Relaxed structures from a DFT study of the reaction H* + H* → H2(g) (recombinative desorption) at neighbouring atoms of two dimers in one row (Si-H and Si-H) on H-covered Si0.25Ge0.75(001)-2×1, strained to the lattice of Si (−3.0%)

They can include metastable forms, forms that only their symmetry keeps from distorting, and reference structures, such as a clean host or a free molecule. Many lattices were held, and may come from another functional. Learned potentials proposed many of the starting structures, and made any amorphous part.

A slab (84 Ge, 48 H and 28 Si atoms), relaxed in r2SCAN+rVV10 with the first 64 atoms held:
160
Lattice="15.3748 0 0 0 15.3748 0 0 0 25" pbc="T T F"
H 1.922 0.773 6
H 5.766 0.773 6
H 9.609 0.773 6
H 13.453 0.773 6
H 1.922 3.07 6
H 5.766 3.07 6
H 9.609 3.07 6
H 13.453 3.07 6
H 1.922 4.617 6
H 9.609 4.617 6
H 13.453 4.617 6
H 5.766 4.654 6.033
H 1.922 6.914 6
H 5.766 6.877 6.033
H 9.609 6.914 6
H 13.453 6.914 6
H 1.922 8.461 6
H 5.766 8.461 6
H 9.609 8.461 6
H 13.453 8.498 6.033
H 13.453 10.72 6.033
H 1.922 10.758 6
H 5.766 10.758 6
H 9.609 10.758 6
H 1.922 12.342 6.033
H 5.766 12.342 6.033
H 9.609 12.305 6
H 13.453 12.305 6
H 1.922 14.564 6.033
H 5.766 14.564 6.033
H 9.609 14.601 6
H 13.453 14.601 6
Ge 1.922 1.922 7.026
Ge 5.766 1.922 7.026
Ge 9.609 1.922 7.026
Ge 13.453 1.922 7.026
Ge 1.922 5.766 7.026
Si 5.766 5.766 7.026
Ge 9.609 5.766 7.026
Ge 13.453 5.766 7.026
Ge 1.922 9.609 7.026
Ge 5.766 9.609 7.026
Ge 9.609 9.609 7.026
Si 13.453 9.609 7.026
Si 1.922 13.453 7.026
Si 5.766 13.453 7.026
Ge 9.609 13.453 7.026
Ge 13.453 13.453 7.026
Ge 0 1.922 8.456
Ge 3.844 1.922 8.456
Si 7.687 1.922 8.456
Ge 11.531 1.922 8.456
Ge 0 5.766 8.456
Si 3.844 5.766 8.456
Ge 7.687 5.766 8.456
Ge 11.531 5.766 8.456
Ge 0 9.609 8.456
Ge 3.844 9.609 8.456
Ge 7.687 9.609 8.456
Si 11.531 9.609 8.456
Ge 0 13.453 8.456
Ge 3.844 13.453 8.456
Si 7.687 13.453 8.456
Ge 11.531 13.453 8.456
Si 7.653 0 9.802
Si 11.564 11.505 9.824
Ge 3.838 0 9.903
Ge 11.586 0 9.91
Si 15.345 0.003 9.874
Ge 7.651 3.818 9.876
Ge 11.562 3.847 9.907
Ge 15.333 3.844 9.899
Ge 3.872 3.875 9.871
Ge 0.011 7.687 9.908
Ge 3.846 7.658 9.88
Ge 7.667 7.687 9.899
Ge 11.571 7.713 9.875
Si 0.001 11.528 9.857
Ge 3.832 11.528 9.904
Ge 7.669 11.557 9.873
Si 1.879 11.501 11.222
Ge 9.656 11.533 11.223
Si 1.875 15.354 11.203
Ge 9.559 15.351 11.203
Si 13.498 0.032 11.35
Ge 9.594 3.845 11.264
Ge 1.923 3.854 11.253
Si 1.937 7.709 11.258
Ge 9.626 7.717 11.273
Ge 13.461 11.536 11.291
Ge 5.802 15.371 11.347
Ge 5.763 3.845 11.403
Ge 13.452 3.821 11.438
Ge 5.758 7.675 11.387
Ge 13.467 7.684 11.393
Ge 5.763 11.543 11.383
Ge 1.916 1.875 12.599
Ge 9.579 1.897 12.639
Ge 1.923 5.806 12.645
Si 1.93 9.614 12.572
Si 9.63 9.635 12.616
Ge 1.926 13.434 12.574
Si 9.589 13.451 12.587
Ge 9.635 5.777 12.671
Si 13.453 1.871 12.819
Ge 5.776 9.608 12.849
Ge 13.471 9.64 12.834
Ge 13.46 13.482 12.771
Ge 5.734 1.904 12.867
Ge 5.79 5.768 12.896
Ge 13.499 5.772 12.907
Ge 5.788 13.465 12.875
Si 3.714 1.888 14.141
Ge 11.468 1.896 14.148
Ge 0.14 9.578 14.138
Ge 3.724 9.616 14.138
Si 7.832 13.449 14.124
Si 3.739 13.463 14.115
Ge 11.421 13.475 14.092
Ge 0.055 1.911 14.15
Ge 7.756 1.887 14.231
Si 0.129 5.794 14.195
Ge 3.76 5.753 14.225
Ge 11.474 5.774 14.242
Ge 7.824 9.634 14.156
Ge 11.435 9.628 14.153
Ge 0.085 13.44 14.154
Ge 7.805 5.793 14.253
Ge 0.66 3.856 15.449
Si 0.683 7.674 15.438
Ge 3.18 11.578 15.432
Si 8.389 11.578 15.396
Ge 10.818 11.568 15.44
Si 8.381 15.31 15.427
Ge 3.171 15.354 15.423
Ge 3.141 3.772 15.459
Ge 8.403 3.824 15.537
Ge 10.887 3.81 15.503
Ge 3.112 7.701 15.491
Si 8.402 7.739 15.467
Ge 10.83 7.723 15.508
Ge 0.706 11.517 15.464
Ge 0.692 15.367 15.47
Ge 10.813 15.36 15.461
H 0.088 7.724 16.805
H 7.828 7.796 16.841
H 3.792 11.571 16.843
H 7.806 11.582 16.768
H 7.815 15.248 16.807
H 3.776 15.338 16.835
H 3.716 3.733 16.884
H 0.077 3.833 16.871
H 11.483 3.76 16.921
H 3.691 7.773 16.915
H 11.407 7.787 16.932
H 0.118 11.497 16.884
H 11.402 11.601 16.862
H 11.408 15.311 16.878
H 0.126 15.355 16.9
H 7.846 3.822 16.972

A slab (84 Ge, 48 H and 28 Si atoms), relaxed in r2SCAN+rVV10 with the first 64 atoms held:
160
Lattice="15.3748 0 0 0 15.3748 0 0 0 25" pbc="T T F"
H 1.922 0.773 6
H 5.766 0.773 6
H 9.609 0.773 6
H 13.453 0.773 6
H 1.922 3.07 6
H 5.766 3.07 6
H 9.609 3.07 6
H 13.453 3.07 6
H 1.922 4.617 6
H 9.609 4.617 6
H 13.453 4.617 6
H 5.766 4.654 6.033
H 1.922 6.914 6
H 5.766 6.877 6.033
H 9.609 6.914 6
H 13.453 6.914 6
H 1.922 8.461 6
H 5.766 8.461 6
H 9.609 8.461 6
H 13.453 8.498 6.033
H 13.453 10.72 6.033
H 1.922 10.758 6
H 5.766 10.758 6
H 9.609 10.758 6
H 1.922 12.342 6.033
H 5.766 12.342 6.033
H 9.609 12.305 6
H 13.453 12.305 6
H 1.922 14.564 6.033
H 5.766 14.564 6.033
H 9.609 14.601 6
H 13.453 14.601 6
Ge 1.922 1.922 7.026
Ge 5.766 1.922 7.026
Ge 9.609 1.922 7.026
Ge 13.453 1.922 7.026
Ge 1.922 5.766 7.026
Si 5.766 5.766 7.026
Ge 9.609 5.766 7.026
Ge 13.453 5.766 7.026
Ge 1.922 9.609 7.026
Ge 5.766 9.609 7.026
Ge 9.609 9.609 7.026
Si 13.453 9.609 7.026
Si 1.922 13.453 7.026
Si 5.766 13.453 7.026
Ge 9.609 13.453 7.026
Ge 13.453 13.453 7.026
Ge 0 1.922 8.456
Ge 3.844 1.922 8.456
Si 7.687 1.922 8.456
Ge 11.531 1.922 8.456
Ge 0 5.766 8.456
Si 3.844 5.766 8.456
Ge 7.687 5.766 8.456
Ge 11.531 5.766 8.456
Ge 0 9.609 8.456
Ge 3.844 9.609 8.456
Ge 7.687 9.609 8.456
Si 11.531 9.609 8.456
Ge 0 13.453 8.456
Ge 3.844 13.453 8.456
Si 7.687 13.453 8.456
Ge 11.531 13.453 8.456
Si 7.656 0.001 9.8
Si 11.56 11.504 9.83
Ge 3.839 0 9.901
Ge 11.589 0.001 9.907
Si 15.348 0.004 9.872
Ge 7.656 3.817 9.874
Ge 11.564 3.846 9.905
Ge 15.336 3.843 9.898
Ge 3.873 3.874 9.869
Ge 0.011 7.687 9.907
Ge 3.847 7.658 9.88
Ge 7.67 7.687 9.902
Ge 11.566 7.714 9.88
Si 0.002 11.528 9.856
Ge 3.834 11.527 9.903
Ge 7.675 11.557 9.876
Si 1.88 11.501 11.221
Ge 9.654 11.526 11.242
Ge 9.563 15.346 11.198
Si 1.877 15.355 11.202
Si 13.502 0.034 11.344
Ge 9.598 3.846 11.261
Ge 1.925 3.854 11.252
Si 1.938 7.71 11.256
Ge 9.621 7.725 11.288
Ge 13.463 11.536 11.289
Ge 5.802 15.372 11.342
Ge 5.764 3.844 11.398
Ge 13.456 3.819 11.434
Ge 5.758 7.676 11.387
Ge 13.468 7.683 11.392
Ge 5.765 11.541 11.382
Ge 1.917 1.876 12.597
Ge 9.58 1.893 12.627
Ge 1.925 5.806 12.641
Si 1.935 9.614 12.571
Ge 1.927 13.435 12.571
Si 9.59 13.451 12.59
Ge 9.638 5.779 12.671
Si 9.63 9.635 12.655
Si 13.454 1.87 12.817
Ge 13.474 9.64 12.833
Ge 13.463 13.486 12.765
Ge 5.737 1.905 12.863
Ge 5.789 5.766 12.89
Ge 13.499 5.767 12.902
Ge 5.78 9.608 12.852
Ge 5.785 13.466 12.867
Ge 0.055 1.91 14.148
Si 3.716 1.89 14.137
Ge 11.465 1.89 14.141
Ge 0.145 9.578 14.133
Ge 3.729 9.617 14.138
Si 3.739 13.465 14.11
Si 7.823 13.452 14.119
Ge 11.427 13.474 14.086
Ge 7.761 1.884 14.223
Si 0.131 5.794 14.189
Ge 3.761 5.755 14.22
Ge 11.477 5.77 14.239
Ge 7.797 9.627 14.202
Ge 11.45 9.623 14.172
Ge 0.087 13.44 14.15
Ge 7.797 5.791 14.252
Ge 0.662 3.857 15.444
Si 0.687 7.673 15.433
Ge 3.186 11.58 15.431
Si 8.392 11.59 15.386
Ge 10.824 11.572 15.44
Si 8.379 15.308 15.421
Ge 3.173 15.356 15.419
Ge 3.142 3.774 15.454
Ge 8.402 3.82 15.528
Ge 10.886 3.804 15.495
Ge 3.119 7.702 15.491
Si 8.397 7.722 15.48
Ge 10.832 7.712 15.513
Ge 0.711 11.517 15.459
Ge 0.694 15.367 15.467
Ge 10.812 15.355 15.457
H 0.087 7.722 16.797
H 3.795 11.582 16.841
H 7.809 15.247 16.798
H 3.777 15.34 16.831
H 3.715 3.732 16.88
H 11.481 3.748 16.912
H 0.079 3.835 16.866
H 3.696 7.771 16.914
H 11.433 7.756 16.927
H 0.119 11.497 16.877
H 11.424 11.628 16.853
H 11.41 15.318 16.873
H 0.129 15.356 16.897
H 7.844 3.813 16.962
H 6.198 10.031 17.45
H 6.191 9.287 17.504
